First-principles data

O<sub>4</sub>SnTi (Cmmm, No. 65) by r²SCAN + spin-orbit coupling → SOC-induced valence-band spin splitting 0.00 meV, valence-band spin-splitting constant 0.00 eV Å, spin splitting Δ<sub>CB</sub> 0.00 meV, coefficient α of the linear-in-k spin splitting in the conduction band 0.00 eV Å
CoFe (P-3m1, No. 164) by r2SCAN → average QTAIM atomic volume of Fe 11.0 Å3, average QTAIM atomic volume of Co 11.7 Å3
Ca<sub>2</sub>Ir<sub>3</sub>Zn (R-3m, No. 166) by r2SCAN → plasma frequency ω<sub>p</sub> 3.47 eV, rms Fermi velocity ⟨v_F²⟩^(1/2) 3.62 ×10⁵ m/s, ρ·λ 15.7 ×10⁻¹⁶ Ω m², smallest principal plasma frequency 3.18 eV, maximum plasma frequency 3.61 eV, ρλ product along the best axis 13.9 ×10⁻¹⁶ Ω m²
AuCuO<sub>4</sub>Zn (Imma, No. 74) by r²SCAN shifted to the HSE06 gap → static index of refraction (electronic only) 2.48, high-frequency dielectric constant ε<sub>∞</sub> 6.15, refractive index n (λ = 589 nm) 3.11, Δn (long-wavelength limit) 0.676, Δn(589 nm) 0.634, photon energy at which the direct absorption coefficient reaches 1 μm⁻¹ 1.91 eV
As<sub>2</sub>CsPRb (Fmmm, No. 69) by r²SCAN+rVV10 → 4p orbital population per As atom (occupied states) 3.7, band center ε_4p − E<sub>VBM</sub> of occupied As states -2.99 eV, 3p orbital population per P atom (occupied states) 3.8, band center ε_3p − E<sub>VBM</sub> of occupied P states -3.09 eV
C<sub>12</sub>H<sub>24</sub>CdN<sub>10</sub>O<sub>10</sub> (P-1, No. 2) by r²SCAN+rVV10 → Pugh's ductility index (B/G) 2.24, v<sub>l</sub> 4.09 km s⁻¹, shear sound velocity 2.16 km s⁻¹, Debye velocity 2.42 km s⁻¹, Debye temperature θ<sub>D</sub> 349 K, minimum lattice thermal conductivity 1.1 W/(m·K)
O<sub>4</sub>SiZn<sub>2</sub>-III by r2SCAN → modulus of rigidity (G) 38.0 GPa, Young's modulus of elasticity 99.5 GPa, Poisson ratio 0.31, mass density 4.27 g/cm³, bulk modulus 87.1 GPa, universal anisotropy 0.21 [measured: O4SiZn2 (willemite, R-3): density = 4 g/cm³ (specific gravity)]
Ga<sub>4</sub>Mn<sub>2</sub>O<sub>9</sub> (C2/c, No. 15) by r²SCAN+U → V/N 9.9 A^3/atom
Y6AlTe2 (P-62m) by r²SCAN+rVV10 → 5p orbital population per Te atom (occupied states) 4.4, centroid of the occupied Te 5p PDOS (E<sub>F</sub> = 0) -4.54 eV
Cl<sub>2</sub>K<sub>2</sub>O<sub>2</sub> (P-3m1, No. 164) by r²SCAN+rVV10 → magnetization M 0.17 μ_B/atom
Ge<sub>3</sub>IrYb (I4mm, No. 107) by r2SCAN → reflectivity for light of wavelength 450 nm 49 %, reflectivity for light of wavelength 550 nm 53 %, reflectivity for light of wavelength 633 nm 60 %, reflectivity for light of wavelength 650 nm 61 %
BaRh3In2 (P6/mmm) by r2SCAN → imaginary part of the dielectric constant due to interband transitions at 3 eV 6.7, imaginary part of the dielectric constant due to interband transitions at 5 eV 4.7
AlF<sub>6</sub>HgK (P-31c, No. 163) by r2SCAN → m<sub>n</sub>* parallel to the (001) plane 0.76 m_0, electron mass parallel to the c-axis 1.2 m_0
O<sub>2</sub>Si (Imma, No. 74) by r2SCAN → r2SCAN-calculated gap in the absence of spin-orbit effects 6.18 eV [measured: O2Si (amorphous, fused silica): band gap = 9.0 eV (298 K)]
C<sub>4</sub>H<sub>14</sub>Br<sub>4</sub>N<sub>2</sub>Pd (P2<sub>1</sub>/c, No. 14) by r²SCAN+rVV10 → electron effective mass at 9° from the c axis 0.88 m_0, effective electron mass in the b direction 0.94 m_0, electron eff. mass (9° off the (100) normal) 2.0 m_0
B<sub>6</sub>Cr<sub>2</sub>Ni<sub>3</sub> (Amm2, No. 38) by r2SCAN (remark: metallic, and in good metals electrons carry most of the heat) → Pugh's ductility index (B/G) 1.62, v<sub>l</sub> 8.29 km s⁻¹, shear sound velocity 4.82 km s⁻¹, Debye velocity 5.35 km s⁻¹, Debye temperature θ<sub>D</sub> 801 K, minimum lattice thermal conductivity 2.5 W/(m·K)
IrLaO<sub>4</sub> (P2<sub>1</sub>/c, No. 14) by r2SCAN → average QTAIM atomic volume of La 18.1 Å3, average QTAIM atomic volume of Ir 11.6 Å3, average QTAIM atomic volume of O 12.5 Å3
NiO<sub>6</sub>PdTe (P4<sub>2</sub>nm, No. 102) by r²SCAN+U → elastic stiffness constant C<sub>11</sub> 229 GPa, elastic stiffness constant C<sub>12</sub> 204 GPa, elastic stiffness constant C<sub>13</sub> 133 GPa, elastic stiffness constant C<sub>33</sub> 438 GPa, elastic stiffness constant C<sub>44</sub> 104 GPa, elastic stiffness constant C<sub>66</sub> 190 GPa
O<sub>11</sub>P<sub>2</sub>V<sub>3</sub> (P2<sub>1</sub>/c, No. 14) by r²SCAN+U → electron DOS mass m<sub>de</sub> 6.7 m_0, conduction band effective density of states N<sub>c</sub> at 300 K 4.3e+20 cm^-3, E(next same-spin CB) − E(lowest CB) 0.00 eV, spin splitting between the conduction band edges 0.86 eV, effective mass of holes 9.5 m_0, valence-band density-of-states effective mass 7.9 m_0
KSb<sub>2</sub>TlZn<sub>2</sub> (P-3m1, No. 164) by r²SCAN+rVV10 → Zn quadrupolar coupling magnitude 32.0 MHz, highest NQR transition frequency for Zn 9.61 MHz, principal component of the electric field gradient at the thallium site 0.85 ×10²¹ V/m², asymmetry parameter of the electric field gradient at Tl 0.00, principal component of the electric field gradient at the antimony site -3.90 ×10²¹ V/m², asymmetry parameter of the electric field gradient at Sb 0.00
AtFRa (P4/nmm, No. 129) by r²SCAN+rVV10 → principal component of the electric field gradient at the radium site 16.3 ×10²¹ V/m², asymmetry parameter of the electric field gradient at Ra 0.00, principal component of the electric field gradient at the astatine site 2.35 ×10²¹ V/m², asymmetry parameter of the electric field gradient at At 0.00, principal component of the electric field gradient at the fluorine site -1.09 ×10²¹ V/m², asymmetry parameter of the electric field gradient at F 0.00
Au<sub>3</sub>Bi<sub>4</sub>O<sub>12</sub> (Im-3, No. 204) by r2SCAN → O quadrupolar coupling magnitude 8.92 MHz, highest NQR transition frequency for O 2.64 MHz
CuGe<sub>3</sub>Y (P2/m, No. 10) by r2SCAN → mean Bader effective charge Q<sub>B</sub> of Y 1.68 e, mean Bader effective charge Q<sub>B</sub> of Cu -0.31 e, mean Bader effective charge Q<sub>B</sub> of Ge -0.46 e
GaSb<sub>3</sub>Sc<sub>5</sub> (Pnma, No. 62), Mössbauer signal from 121Sb nuclei by r2SCAN → average isomer shift relative to InSb 1.48 mm/s